DFT results

C12H12N2Se2 in P-1, at 3 GPa by HSE06+D3 -> volume 9 Å³/atom
LiMgLa₂Ru₂Si₄ in C222, (001) plane strained biaxially by +3% by DFT-r2SCAN -> volume 19 Å³/atom
HgSnBi₂ in P4₂/mmc by DFT (LDA) (remark: doubtful: it includes the strain energy of another functional's geometry) -> formation energy 0.1 eV/atom
FeGeAl in I4mm by PET-OMat-S (machine-learned potential) -> bulk modulus 131 GPa
Co₅Al in P4/mmm by DFT-PBEsol -> density of states within about 0.2 eV of the Fermi level 1.073 states/eV per atom, spin polarisation near the Fermi level -64.71 %, shear modulus (Hill average) 92.07 GPa, Young's modulus (Hill average) 241.5 GPa, elastic constant C11 354.6 GPa, elastic constant C12 80.35 GPa
ordered PbZnSe₁.₅Te₀.₅ in P3m1 by BEEF-vdW -> hole mass (harmonic mean over directions) 0.525 m_e
NaUN₄ in R3̄m by DFT-r2SCAN -> density of states within about 0.2 eV of the Fermi level 0.682 states/eV per atom
TiMnFePt in F4̄3m, (001) plane strained biaxially by +2.25% by DFT-r2SCAN (remark: doubtful) -> volume 14 Å³/atom
SrAuSi₂ in Cmcm by DFT-r2SCAN -> density of states within about 0.2 eV of the Fermi level 0.339 states/eV per atom
Cd₂GeO₄ in Pbam by optPBE-vdW -> formation energy -1.5 eV/atom
TiTa₂Mo in Pm3̄m by PET-MAD-S 1.6 (machine-learned potential) -> volume 17 Å³/atom
Mn₄CoRh₇Al₄ in P4̄3m by DFT-r2SCAN (remark: doubtful: it includes the strain energy of another functional's geometry) -> formation energy -0.8 eV/atom
ordered Si₀.₅Ge₀.₅ in Cm by DFT-r2SCAN -> calculated band gap 0.5 eV [expt.: Si0.5Ge0.5 (alloy, amorphous): optical gap 1.45 eV (film, hydrogenated a-Si,Ge:H, about 50 at.% Ge, glow discharge, Tauc plot)]
Pb₂FeTaO₆ in P4/mmm, (110) plane strained biaxially by -1.2% by r2SCAN+SOC (remark: not the ground state) -> magnetic moment 0.5 μB/atom
Pd₃NiAu₂ in P4/mmm, ↑↓↑↓ spin stacking of (001) planes by DFT-PBEsol -> volume 15 Å³/atom
CrB₂ in R3̄m, (101̄0) plane strained biaxially by +2.4% by LAK -> density of states within about 0.2 eV of the Fermi level 0.371 states/eV per atom